Crystal	System	Theory	Remark	Result
amorphous Si3N4 film surface with NH2 and NH site densities of 4.3 and 4.3 nm⁻², respectively	reaction [C5H7O2]* + Ru(EtCp)(NC4H4) → EtCp* + [C5H7O2]Ru(NC4H4) (Ru(EtCp)(NC4H4) = (ethylcyclopentadienyl)(pyrrolyl)ruthenium) at a full inhibitor layer of acetylacetone (enol) (bound by Hacac + NH2* → C5H7O2* + NH3; 3.4 per nm²), surface cell area 1.16 nm²	HSE06-D3(BJ)//r2SCAN+rVV10	not checked against measurements; from a constrained structure, not a true saddle; its edge-sharing tetrahedra may be unusually reactive; one patch of a glass that a learned potential made; the slab has a lower form	ETS relative to the separated reactants 7.18 eV; transition-state energy relative to the adsorbed state 7.92 eV
bare W(110)	reaction [S]* + AlMe3 → Me* + [S]AlMe2* (AlMe3 = trimethylaluminium) at a full inhibitor layer of butanethiol (bound by BuSH → C4H9* + S* + ½ H2; 2.7 per nm²), 1.48 nm² cell	r2SCAN+rVV10	not checked against measurements	ETS relative to the separated reactants 0.26 eV; transition-state energy relative to the adsorbed state 1.22 eV; reaction energy with the products still adsorbed, referenced to the separated reactants 0.24 eV; ΔE_rxn (separated reactants → separated products) 4.03 eV